First-principles data

[r2SCAN+rVV10] ZrO₂(110) (Fm3̄m) (distorted by relaxation) on a TiC(100) (Fm3̄m) substrate (remark: this method missed its lab check): clamped-ion relative permittivity of the film in the thickness direction = 5.31